According to r²SCAN+rVV10, the reaction Si-C + H2O → Si-OH + H-C of one molecule with one Si-C bond in hydrogenated amorphous SiCN with 21 atomic percent hydrogen (simulated as Si46N32C26H28) (at one 1.92 Å bond picked as typical, with the attacked Si bonded to 1 H, 1 N and 2 C, and the leaving C to 4 Si at angles of 97°, 111° and 119° to the bond, with the molecule beside it, before it reacts) (remark: the glass is a bond-switching model) has a leaving-group distance d(Si–C_lg) at the attacked Si of 1.99 Å, a Si–O_mol distance at the attacked Si of 1.98 Å, a distance between the O of the molecule and the transferred H of 1.03 Å and a distance d(C–H) between the leaving and transferred atoms of 2.72 Å.
At the r²SCAN+rVV10 level, the reaction Si-C + H2O → Si-OH + H-C of one molecule with one Si-C bond in amorphous SiC:H with a hydrogen content of 42 at.% (simulation cell Si40C44H60) (at one 1.9 Å bond picked as typical, with the attacked Si bonded to 4 C, and the leaving C to 2 H and 2 Si at angles of 106°, 108° and 109° to the bond, with the molecule beside it, before it reacts) (remark: the glass is a bond-switching model) shows a leaving-group distance d(Si–C_lg) at the attacked Si of 1.89 Å, a Si–O_mol distance at the attacked Si of 5.68 Å, a distance between the O of the molecule and the transferred H of 0.97 Å and a distance d(C–H) between the leaving and transferred atoms of 5.06 Å.
At the r²SCAN+rVV10 level, the reaction Si-CH3 + HBr → Si-Br + CH4 of one molecule with one Si-CH3 bond in organosilica glass (SiCOH) with Si:CH3 = 3:2 (model composition Si27C18O45H54) (molecule alongside one representative 1.85 Å linkage but not yet reacted, for attack on Si (linked to 3 O, 1 C) with C leaving (linked to 3 H, 1 Si, at 108°/112°/113° to the bond)) (remark: the glass is a bond-switching model) shows a leaving-group distance d(Si–C_lg) at the attacked Si of 1.85 Å, a Si–Br_mol distance at the attacked Si of 3.90 Å, a distance between the Br of the molecule and the transferred H of 1.44 Å and a distance d(C–H) between the leaving and transferred atoms of 4.14 Å.
At the r²SCAN+rVV10 level, the reaction Si-C + H2O → Si-OH + H-C of one molecule with one Si-C bond in amorphous Si40O40N18C10H14 cell representing SiOCN with 11 at.% H (in the reacted structure, from one site chosen for its low-lying saddle point, scissile bond 1.98 Å, target Si with a first shell of 3 O and 1 C, leaving C with 2 H and 2 Si at 101°, 102° and 140° to the scissile bond) (remark: the glass is a bond-switching model) shows a leaving-group distance d(Si–C_lg) at the attacked Si of 4.35 Å, a Si–O_mol distance at the attacked Si of 1.62 Å, a distance between the O of the molecule and the transferred H of 2.22 Å and a distance d(C–H) between the leaving and transferred atoms of 1.09 Å.
According to r²SCAN+rVV10, the reaction Si-C + H2S → Si-SH + H-C of one molecule with one Si-C bond in hydrogenated amorphous SiCN with 39 atomic percent hydrogen (simulated as Si36N22C28H54) (at one 1.85 Å bond picked as typical, with the attacked Si bonded to 1 H, 1 N and 2 C, and the leaving C to 1 H and 3 Si at angles of 106°, 110° and 116° to the bond, at the transition state) (remark: the glass is a bond-switching model) has a leaving-group distance d(Si–C_lg) at the attacked Si of 2.09 Å, a Si–S_mol distance at the attacked Si of 2.62 Å, a distance between the S of the molecule and the transferred H of 2.30 Å and a distance d(C–H) between the leaving and transferred atoms of 1.18 Å.
According to r²SCAN+rVV10, the reaction Si-C + H2O → Si-OH + H-C of one molecule with one Si-C bond in amorphous silicon oxycarbide with 9% C and no H (modelled as Si42C10O64) (at one 1.89 Å bond picked as typical, with the attacked Si bonded to 3 O and 1 C, and the leaving C to 4 Si at angles of 107°, 114° and 117° to the bond, with the molecule beside it, before it reacts) (remark: the glass is a bond-switching model) has a leaving-group distance d(Si–C_lg) at the attacked Si of 1.90 Å, a Si–O_mol distance at the attacked Si of 2.80 Å, a distance between the O of the molecule and the transferred H of 0.96 Å and a distance d(C–H) between the leaving and transferred atoms of 3.44 Å.
According to r²SCAN+rVV10, the reaction Si-CH3 + H2O → Si-OH + CH4 of one molecule with one Si-CH3 bond in organosilicate glass (SiCOH) with one methyl group to three Si (modelled as Si30C10O55H30) (at one 1.83 Å bond picked for a low transition state, with the attacked Si bonded to 3 O and 1 C, and the leaving C to 3 H and 1 Si at angles of 109°, 111° and 113° to the bond, with the molecule beside it, before it reacts) (remark: the glass is a bond-switching model) has a leaving-group distance d(Si–C_lg) at the attacked Si of 1.83 Å, a Si–O_mol distance at the attacked Si of 5.20 Å, a distance between the O of the molecule and the transferred H of 0.97 Å and a distance d(C–H) between the leaving and transferred atoms of 4.15 Å.
According to r²SCAN+rVV10, the reaction Si-C + H2 → Si-H + H-C of one molecule with one Si-C bond in amorphous Si28B24N54C8H10 cell representing SiBCN with 8 at.% H (molecule alongside one representative 1.96 Å linkage but not yet reacted, for attack on Si (linked to 3 N, 1 C) with C leaving (linked to 1 B, 3 Si, at 80°/108°/134° to the bond)) (remark: the glass is a bond-switching model) has a leaving-group distance d(Si–C_lg) at the attacked Si of 2.01 Å, a d(Si–H) between the attacked atom and the attacking atom from the molecule of 1.89 Å, a H(attacking)–H(transferred) distance of 0.76 Å and a distance d(C–H) between the leaving and transferred atoms of 1.79 Å.
At the r²SCAN+rVV10 level, the reaction Si-C + HCl → Si-Cl + H-C of one molecule with one Si-C bond in organosilicate glass (SiCOH) with CH2 as a quarter of its bridges (modelled as Si32C16O48H32) (at one 1.9 Å bond picked for a low product, with the attacked Si bonded to 1 O and 3 C, and the leaving C to 2 H and 2 Si at angles of 108°, 109° and 117° to the bond, in the product) (remark: the glass is a bond-switching model) shows a leaving-group distance d(Si–C_lg) at the attacked Si of 3.71 Å, a Si–Cl_mol distance at the attacked Si of 2.05 Å, a distance between the Cl of the molecule and the transferred H of 2.97 Å and a distance d(C–H) between the leaving and transferred atoms of 1.09 Å.